Calculated properties

DFT (r2SCAN) run on LiSb [P4/mmm] finished: electrical resistivity of a square nanowire 8 nm wide at 300 K (r2SCAN) = 16.6 μΩ-cm
DFT (r2SCAN) run on K5Nb3O10 (potassium niobium oxide) [R3m, no. 160] finished: mass density = 3.55 g/cm3, cohesion energy = 5.42 eV per atom